Calculations on Zr3S5Se in Cm with r2SCAN+D3(BJ) yield an average nearest-neighbor distance at the 6-coordinate Zr site of 2.584 angstrom.